Calculated properties

Within r2SCAN, the In_Ag–Pd_Ag defect pair in cubic Ag (space group #225) (108-site supercell, 5.04 Å apart, on lattice sites 5.03 Å apart, sharing 2 host neighbours) (remark: this method missed its lab check on indium's pairs in Cu and Ag; may not be converged with the k-mesh) is found to have a pair binding energy (positive when binding is favorable) of -0.011 eV.